1. Tc impurity in Cu: r²SCAN composition dependence of the stacking fault energy ∂γ_SFE/∂c 0.608 mJ/m² per at.%, stacking fault energy at zero solute concentration 51.1 mJ/m², change in crystal volume due to one solute atom 4.33 Å³
2. C2/m MnPS3(001)/R-3m B6As(0001): r2SCAN+rVV10 work of separation W_sep 0.897 J/m², shortest film–substrate distance 1.90 Å, interface dipole (ID) 0.0746 eV